Computed values

Calculations on the surface reaction C2H5_ads → CH3_ads + CH2_ads at the Si/Ti-terminated (0001) surface of Ti5Si3 with rev-vdW-DF2 (remark: not checked against measurements; the program warned about an electronic state) yield a surface reaction energy ΔE, each adsorbate in its own cell of -0.59 eV.
Calculations on Ta(CH3)4Cl* → Ta(CH3)3Cl* + CH3* on Al-terminated Al3Ta(110) with optB88-vdW//rev-vdW-DF2 (remark: this method puts whole depositions too far uphill) yield a surface reaction energy ΔE, each adsorbate in its own cell of -0.85 eV.
With rev-vdW-DF2//r2SCAN+rVV10, we obtain for the reaction O-H* + Mo(NtBu)2(NMe2)2 → O-Mo(NtBu)2(NMe2)* + HNMe2 (Mo(NtBu)2(NMe2)2 = bis(tert-butylimido)bis(dimethylamido)molybdenum) at a full inhibitor layer of butylphosphonic acid (bound by BuPO3H2 + OH* → PC4H10O3* + H2O; 3.4 per nm²), less one molecule per cell, on amorphous SiO2 with 4.1 OH per nm² (1.45 nm² cell) (remark: not checked against measurements; one patch of a glass that a learned potential made; the slab has a lower form) a reaction energy before product desorption, relative to the separated reactants of 0.11 eV and a ΔE_rxn (separated reactants → separated products) of 1.17 eV.
With r2SCAN+rVV10//rev-vdW-DF2, we obtain for scission of surface-bound CCCC into surface-bound CCC and a carbon adatom on Mo(110) (remark: not checked against measurements) a surface reaction energy ΔE, each adsorbate in its own cell of -0.05 eV.
Calculations on the reaction MoNBr2* → MoNBr* + Br* on Mo/N-terminated β-Mo2N(001) with optB88-vdW//rev-vdW-DF2 (remark: this method puts whole depositions too far uphill) yield a surface reaction energy ΔE, each adsorbate in its own cell of -0.44 eV.
With r2SCAN+rVV10//rev-vdW-DF2, we obtain for the reaction BH2Cl* → BH2* + Cl* on Ni(111) (remark: not checked against measurements) a surface reaction energy ΔE, each adsorbate in its own cell of -0.34 eV.
Calculations on the reaction CH3CH2CH2CH2* → CH3CH2CH2CH* + H* on Co(0001) with rev-vdW-DF2 (remark: not checked against measurements) yield a surface reaction energy ΔE, each adsorbate in its own cell of -0.11 eV.
With RPBE//rev-vdW-DF2, we obtain for Al(N(CH3)2)2F* → Al(N(CH3)2)F* + N(CH3)2* on the Al-terminated RuAl(100) surface (remark: this method puts whole depositions too far uphill) a surface reaction energy ΔE, each adsorbate in its own cell of 0.95 eV.
With RPBE//rev-vdW-DF2, we obtain for CH3OH* → CH2OH* + H* on Al/Ni-terminated NiAl(110) (remark: not checked against measurements) a surface reaction energy ΔE, each adsorbate in its own cell of 0.79 eV.
With optB88-vdW//rev-vdW-DF2, we obtain for the reaction Ru(Me-amd)2* → Ru(Me-amd)* + Me-amd* on Ru(10-11) (Me-amd: N,N'-dimethylacetamidinate) (remark: this method puts whole depositions too far uphill) a surface reaction energy ΔE, each adsorbate in its own cell of 0.04 eV.
Calculations on the reaction Si-H* + HfCl4 → Si-Cl* + HfHCl3 on β-Si3N4(0001) with a mixed termination of Si-H at 6.0 nm⁻² and NH at 6.0 nm⁻² (lateral cell area: 1.50 nm²) with r2SCAN+rVV10 (remark: not checked against measurements) yield a reaction energy before product desorption, relative to the separated reactants of 0.31 eV, a ΔE_rxn (separated reactants → separated products) of 1.05 eV and an E_des of the gaseous product of 0.74 eV.
Calculations on the reaction NH2NH* → NHNH* + H* on N-terminated ε-TaN(10-11) with optB88-vdW//rev-vdW-DF2 (remark: not checked against measurements) yield a surface reaction energy ΔE, each adsorbate in its own cell of -1.63 eV.
With rev-vdW-DF2, we obtain for the step Ti(CH3)2* + H* → Ti(CH3)* + CH4* on the Si-terminated (111) facet of the C54 phase of TiSi2 (remark: this method puts whole depositions too far uphill) a surface reaction energy ΔE, each adsorbate in its own cell of -0.53 eV.
With optB88-vdW//r2SCAN+rVV10, we obtain for the reaction SiMe2(tBu)(NMe2) → SiMe2(tBu)* + NMe2* (SiMe2(tBu)(NMe2) = (tert-butyl)(dimethylamino)dimethylsilane) on Cu (111), bare (lateral cell area: 0.88 nm²) (remark: not checked against measurements) a reaction energy before product desorption, relative to the separated reactants of -0.15 eV.
Calculations on the reaction Cu(C2H5)* → Cu* + C2H5* on Al-terminated θ-CuAl2(001) with rev-vdW-DF2 (remark: this method puts whole depositions too far uphill; the surface itself rearranges) yield a surface reaction energy ΔE, each adsorbate in its own cell of -0.15 eV.
With rev-vdW-DF2, we obtain for CH2OH* → HCHO* + H* on Al/Co-terminated CoAl(110) (remark: not checked against measurements) a surface reaction energy ΔE, each adsorbate in its own cell of -0.96 eV.
Calculations on Si2H6* → SiH3SiH2* + H* on Co/Si-terminated CoSi(100) with r2SCAN+rVV10//rev-vdW-DF2 (remark: not checked against measurements; the slab's lower magnetic state isn't used) yield a surface reaction energy ΔE, each adsorbate in its own cell of -0.54 eV.
With r2SCAN+rVV10//rev-vdW-DF2, we obtain for RhH(PF3)3* → Rh(PF3)3* + H* on Al/Rh-terminated RhAl(110) (remark: this method puts whole depositions too far uphill) a surface reaction energy ΔE, each adsorbate in its own cell of -0.22 eV.
Calculations on the reaction HfCl4 → HfCl3* + Cl* on Pt (111), bare (lateral cell area: 1.07 nm²) with RPBE//r2SCAN+rVV10 (remark: not checked against measurements; its electronic state is in doubt) yield a reaction energy before product desorption, relative to the separated reactants of 0.31 eV.
Calculations on the reaction CH3* + H* → CH4(g) (recombinative desorption) at the two atoms of one dimer (Si-CH3 and Ge-H) on otherwise clean Si(001)-(2×1) surface (2.36 nm² slab cell) with r2SCAN+rVV10 (remark: not checked against measurements; other bonds change too; the surface rearranged as it relaxed) yield a reaction energy to the separated products of 1.46 eV, a reaction energy ΔE before by-product desorption, products adsorbed of 1.27 eV and a desorption energy of the gas-phase product of 0.19 eV.
With rev-vdW-DF2//r2SCAN+rVV10, we obtain for the reaction [CH2O]* + Hf(NMe2)4 → NMe2* + [CH2O]Hf(NMe2)3* (Hf(NMe2)4 = tetrakis(dimethylamido)hafnium) at a full inhibitor layer of trimethoxy(propyl)silane (bound by Si(nPr)(OMe)3 → SiC5H13O2* + CH2O* + ½ H2; 2.0 per nm²) on bare W(110) (1.48 nm² cell) (remark: not checked against measurements) a reaction energy before product desorption, relative to the separated reactants of 1.07 eV.
With optB88-vdW//rev-vdW-DF2, we obtain for the surface reaction SiH2Cl(ads) → SiHCl(ads) + H(ads) on ScSi(010) with mixed Sc/Si termination (c < a < b) (remark: not checked against measurements) a surface reaction energy ΔE, each adsorbate in its own cell of 0.18 eV.
Calculations on cyclo[CCCH2CHCHCCHCH]_ad + O_ad → cyclo[CCCHCHCCHCHCH]_ad + OH_ad on the (111) surface of Rh with optB88-vdW//rev-vdW-DF2 (remark: not checked against measurements) yield a surface reaction energy ΔE, each adsorbate in its own cell of -0.03 eV.
With ωB97M-V//r2SCAN+rVV10, we obtain for the reaction H* + H* → H2(g) (recombinative desorption) at two neighbouring top atoms (C-H and C-H) on H-covered 4H-SiC(000-1) (0.98 nm² slab cell) (remark: not checked against measurements; its electronic state is in doubt) a reaction energy ΔE before by-product desorption, products adsorbed of 4.56 eV and a desorption energy of the gas-phase product of 0.07 eV.